DFT results

A15 V₃Ir (Pm3̄n), element: N
functional: r²SCAN
mean nitrogen binding energy in the N-filled host: 0.93 eV